Calculated properties

| Compound | Space group | System | Theory | Remark | Result |
|---|---|---|---|---|---|
| ZnEt2 adsorbed on bare MgO(100) | - | coverage 0.71 per nm², intact | r2SCAN+rVV10 | - | Bader charge on the adsorbate (net, positive for electron loss) -0.16 e; vacuum level shift upon adsorption 0.35 eV |
| zincblende InP | - | substitutional boron impurity at the phosphorus site (B_{P}), charge -2 | DFT (r2SCAN) | - | off-centre shift of boron relative to the lattice site 0.00 Å |
| the gas-phase reaction SiF3(NEtMe) → SiF3(NHMe) + C2H4 | - | - | CCSD(T)//PBE0-D3(BJ) | not checked against measurements | molar enthalpy of reaction, Δ_rH_m, at 298 K 73.5 kJ/mol |
| one Li atom on free-standing monolayer 1T-ZrS2 with two S vacancies, one in each face and as close as they can be | - | - | r2SCAN+rVV10 | not checked against measurements; the empty opening is metastable; assumes that the spin changes freely | Eb for penetration through the sheet, from the landing site 1.79 eV |
| cubic Cu2O | Pn-3m, no. 224 | substitutional germanium impurity at the copper site (Ge_{Cu}) | DD-RSH-CAM | this charge state isn't settled | Ge–O nearest-neighbour bond length for charge +1 1.88 Å; off-centre displacement of the Ge atom at charge +1 0.69 Å; Ge–O nearest-neighbour bond length for charge 0 2.10 Å; off-centre displacement of the Ge atom at charge 0 0.14 Å; Ge–O nearest-neighbour bond length for charge -1 1.71 Å; off-centre displacement of the Ge atom at charge -1 0.43 Å |
| amorphous phase of In-Ga-Zn-O with 1:3:2 cation stoichiometry | - | O atom (bonded to 2 In, 1 Ga and 1 Zn; 2.94 Å from the defect) at an O vacancy holding one H (charge +1; as H on metal; the missing O was bonded to 1 In, 1 Ga and 2 Zn; nearest metals Ga at 1.8 Å, Zn at 1.9 Å, In at 2.4 Å, Zn at 2.6 Å and Ga at 3.6 Å) | DFT (r2SCAN) | such values missed their lab check; a learned potential made the glass; the sign means little, as η is near 1 | ¹⁷O C_Q -2.95 MHz; ηQ 0.91 |
| amorphous InGaZnO4 quenched at 3 K/ps | - | Ga atom (neighbours O at 1.84, 1.85, 1.88 and 1.89 Å; nearest metal Zn at 2.98 Å; 3.36 Å from the defect) at interstitial H (charge +1; as a hydroxyl; nearest metals Zn at 2.3 Å, In at 2.7 Å, In at 2.7 Å, In at 2.8 Å and Zn at 3.0 Å) | LAK on r2SCAN geometries | such values missed their lab check; a learned potential made the glass | ⁷¹Ga QCC (C_Q) -19.1 MHz; ηQ 0.49 |
| gaseous SF3Br | - | name: bromotrifluorosulfur | r2SCAN-D4//ωB97X-D3(BJ) | - | adiabatic ionisation energy 9.85 eV |
| AlN(10-10) surface terminated by one NH2 per top-layer Al and one H per top-layer N | - | reaction N-AlMeCl* + NH3 → N-AlCl(NH2)* + CH4 (co-reactant's ligand exchange; following N-H* + AlMe2Cl → N-AlMeCl* + CH4; the grafted Al is bonded to one N and one NH2 of the surface), 0.93 nm² cell | r2SCAN+rVV10 | this method missed its lab check on barriers | activation energy from the adsorbed state 1.60 eV; ΔETS with reactants at infinite separation as reference 1.15 eV; Eb,rev referenced to the adsorbed products 2.46 eV; overall energy barrier including desorption (largest rise from any state to a later one) 1.60 eV |
| gaseous AsOCl | - | name: chlorooxoarsenic | ωB97X-D3(BJ) | - | zero-point energy EZP 0.108 eV |
| the gas-phase ion-pair formation e⁻ + TiBr2 → TiBr⁺ + Br⁻ + e⁻ | - | - | PBE0-D3(BJ)//ωB97X-D3(BJ) | not checked against measurements | reaction threshold energy from thermochemistry at 0 K 8.08 eV |
| polar orthorhombic (Pca21) Hf0.5Zr0.5O2 with La on 6.25% of the cation sites, Al on 6.25% of the cation sites and compensating vacancies on 3.12% of the O sites | - | stress-free, one quasi-random Hf14Zr14La2Al2O62 cell | hybrid DFT (HSE06) | not checked against measurements; the polar phase is strongly distorted | computed band-gap energy (counting any defect levels) 5.23 eV |
| hexagonal Ru | P63/mmc, no. 194 | in uniaxial strain normal to (10-10), lateral lattice held | DFT (r2SCAN) | past the first instability in r2SCAN | tensile stress (true) at 15% extension 47.6 GPa; tensile stress (true) at 18% extension 49.3 GPa; tensile stress (true) at 19.4% extension 49.4 GPa; tensile stress (true) at 21% extension 49.2 GPa; tensile stress (true) at 24% extension 47.8 GPa |
| clean Mo(110) | - | tetrakis(dimethylamido)hafnium adsorbed on a full inhibitor layer of 3-hexyne (bound by hexyne → C6H9* + ½ H2; 3.3 per nm²), less one molecule per cell,, 1.54 nm² cell, gas at 10 Pa | transition-state theory on rev-vdW-DF2//r2SCAN+rVV10 | not checked against measurements; with estimated vibrations | log10 of the equilibrium fractional coverage by the intact molecule at 250 °C, ignoring reactions -9.2 |
| tetragonal La2RhIn8 | P4/mmm, no. 123 | r2SCAN structure | r2SCAN + Boltzmann transport with a constant mean free path | this method missed its lab check; so anisotropic that a polycrystal's value can lie far from the mean | effective carrier density derived from the magnitude of the averaged Hall coefficient at 295 K 1.73 ×10²² cm⁻³; Hall mobility per nm of mean free path at 295 K 2.01 cm2/V·s |
| polar orthorhombic (Pca21) Hf0.5Zr0.5O2 with In on 18.8% of the cation sites and compensating vacancies on 4.69% of the O sites | - | stress-free, one quasi-random Hf13Zr13In6O61 cell, single domain, axis 1 the long one and 3 along the polarization as counted from fluorite | hybrid DFT (HSE06) | not checked against measurements; the polar phase is strongly distorted; a more distorted form of the stress-free polar phase is lower | C44 60 GPa; C55 51 GPa; C66 79 GPa |
| complex of Mo-site vanadium and a neighboring hydrogen adatom in freestanding single-layer 2H-MoSe2 | - | - | rev-vdW-DF2 | the same atoms are lower as another defect; not checked against measurements | formation energy when neutral (from bcc V, H2 gas and bcc Mo) 0.72 eV |
| freestanding (001)-oriented tetragonal Hf0.5Zr0.5O2 (P42/nmc) thin film with a thickness of 2 cation layers | - | indexed on a 3.6 × 3.6 × 5.2 Å cell, Hf and Zr in alternate planes, with 2 × (O replaced by 2 F) on each face per 26 Å² cell | r2SCAN+rVV10 | not checked against measurements; the film left that phase as it relaxed, and what it became depends on the search | average bond length d_avg of surface F coordinated to 2 metal atoms 2.10 Å; average Bader charge of 2-fold coordinated surface F -0.74 e; average bond length d_avg of surface O coordinated to 3 metal atoms 2.09 Å; average Bader charge of 3-fold coordinated surface O -1.31 e |
| aqueous Si–N bond cleavage in Si(NH2)(OH)2-NH2 (Si3N4 cluster model) by H2O with the assistance of H3PO4 | - | 3 further explicit waters, etchant at 1 mol/L, associative path | ωB97M-V/SMD//B3LYP-D4 | this method missed its lab check; the change with temperature is unreliable; ωB97M-V's Si-N barriers are far below those from measured etch rates | Gibbs free energy barrier at 80 °C (largest rise from the reactants or any preceding minimum) 30.2 kJ/mol; base-10 logarithm of the per-bond Eyring rate in s⁻¹ at 80 °C and an etchant concentration of 1 mol L⁻¹ 8.4; Gibbs free energy barrier at 160 °C (largest rise from the reactants or any preceding minimum) 30.0 kJ/mol; base-10 logarithm of the per-bond Eyring rate in s⁻¹ at 160 °C and an etchant concentration of 1 mol L⁻¹ 9.3 |
| gaseous PtMe | - | name: methylplatinum | ωB97M-V//ωB97X-D3(BJ) | spin-contaminated; lacks the spin-orbit correction | energy of the relaxed cation relative to the cation at the neutral geometry -0.03 eV |
| non-crystalline In-Zn oxide of metal composition In:Zn = 5:1 | - | In atom (bonded to 5 O at 2.10 to 2.33 Å), defect-free, quenched sample 1 | DFT (r2SCAN) | such values missed their lab check, which had only other elements; a learned potential made the glass | indium-115 quadrupolar coupling C_Q -276 MHz; ηQ 0.58 |
| H/Si(100)-(2×1) at one H per dimer atom | - | reaction Si-H* + MoCp2H2 → Si-MoH2(C5H5)* + CpH (MoCp2H2 = bis(cyclopentadienyl)dihydridomolybdenum), 1.18 nm² cell | HSE06-D3(BJ)//r2SCAN+rVV10 | not checked against measurements | reaction energy before product desorption, relative to the separated reactants 0.40 eV; E(separated products) − E(separated reactants) 1.72 eV; ΔE, separated reactants → separated products, annealed surface 0.55 eV; product desorption energy 1.31 eV |
| HF/AcOH-induced Si–O scission in Si(OH)3-OSiH3 (a cluster mimicking SiO2) in aqueous medium | - | 3 further explicit waters, etchant at 1 mol/L, its parts already together, associative path | ωB97M-V/C-PCM//B3LYP-D4 | this method missed its lab check | Gibbs free energy barrier at 25 °C (largest rise from the reactants or any preceding minimum) 54.7 kJ/mol; log10 of the per-bond transition state theory rate in s⁻¹ at 25 °C with 1 M preformed etchant complex 3.2 |
| aqueous [WOF4(H2O)] | - | distorted octahedral, singlet | ωB97M-V/SMD//B3LYP-D4 with no outer waters | - | IAO partial charge of W 2.35 e; average IAO charge per F ligand -0.50 e; intrinsic atomic orbital (IAO) partial charge of the oxo ligand -0.53 e; aqua ligand charge (IAO) 0.16 e; most positive IAO partial charge among the hydrogen atoms 0.449 e |
| NH2/NH-terminated a-Si3N4 (4.3 NH2 nm⁻², 4.3 NH nm⁻²) | - | C atom (bonded to 2 H, C and Al; one of 3 alike) of intact adsorbed AlEt3, coverage 0.86 per nm² | r2SCAN ΔSCF on r2SCAN+rVV10 geometries | its lab check passed, but had no case like this; one small patch, and a learned potential made the glass; the surface is metastable, as it has a lower form | EB(C 1s) (adsorbate-free surface E_vac = 0, calibrated to one experimental line) 286.88 eV |
| loss of one H atom from adsorbed CH3CHCHC to the surface, forming CH2CHCHC* and H*, on Al-terminated Al3Ti(110) | - | - | rev-vdW-DF2 | not checked against measurements | ΔrE for separately adsorbed species 0.30 eV |
| tetragonal (P42/nmc) HfO2 with Al on 6.25% of the cation sites and compensating vacancies on 1.56% of the O sites | - | clamped to the polar phase's (001) plane at 0% biaxial strain, in its own lowest orientation, one quasi-random Hf30Al2O63 cell | DFT-PBEsol | not checked against measurements; the tetragonal cell is distorted, and is tetragonal only on average | smallest pseudocubic lattice constant 4.998 Å; intermediate pseudocubic lattice constant 5.051 Å; longest pseudocubic lattice constant 5.219 Å |
| BN | F-43m | Cu on B's site, charge -2, no free-carrier scattering | HSE06 (partly with r2SCAN force constants) + T-matrix and Boltzmann transport | the same calculation in r2SCAN missed its lab check on dopants that give free carriers; the defect's scattering is probably a little low; from a small supercell, whose images affect the defect strongly | lattice thermal conductivity (LTC) with 1 × 10^17 defects/cm^3 at T = 300 K 900 W m⁻¹ K⁻¹; phonon thermal conductivity at 300 K and a defect density of 1 × 10¹⁸ cm⁻³ 867 W m⁻¹ K⁻¹; κL at 300 K with 1 × 10¹⁹ defects/cm³ 719 W m⁻¹ K⁻¹; lattice thermal conductivity at 300 K for a defect concentration of 1 × 10²⁰ cm⁻³ 359 W m⁻¹ K⁻¹; kL (300 K, defect conc. 1e21 cm⁻³) 109 W m⁻¹ K⁻¹ |
| the second intermediate in the aqueous cleavage of the Si-O bond of Si(OH)3-OGa(OH)2(H2O) (a cluster model of a silicate of Ga) by water (helped by H3PO4) | - | 3 further explicit waters, etchant at 1 mol/L, associative path; at this point: adduct | B3LYP-D4/C-PCM | - | Si-O bond distance (bond to the leaving group) 1.728 Å |
| amorphous phase of In-Ga-Zn-O with 1:1:4 cation stoichiometry | - | In atom (bonded to 6 O; 3.79 Å from the defect) at an O vacancy holding one H (charge -1; as H on metal; the missing O was bonded to 1 In and 3 Zn; nearest metals Zn at 1.6 Å, Zn at 1.8 Å, In at 2.0 Å, Zn at 2.1 Å and Zn at 3.5 Å) | HSE06 on r2SCAN geometries | such values missed their lab check, which had only other elements; a learned potential made the glass; it may ionize in a larger cell; metals trap two of the electrons, and in HSE06 such forms are almost never as stable as charge +1; the sign means little, as η is near 1 | indium-115 quadrupolar coupling C_Q 126 MHz |
| single Si vacancy in the near-interface region of Si4O5N2 on (001)-oriented Si | - | 1.8 Å into the Si from interface 2, at a site bonded to 4 Si, Fermi level at the VBM of Si, against Si | hybrid DFT (HSE06) | one site in one model; not checked against measurements | ΔHf (q = +2) 3.57 eV |
| gaseous Nb(NEt2)5 | - | from the crystal with space group P1, 3 formula units per primitive cell | rev-vdW-DF2 | - | dipole moment magnitude 0.02 D; mean Nb–N bond distance 2.048 Å |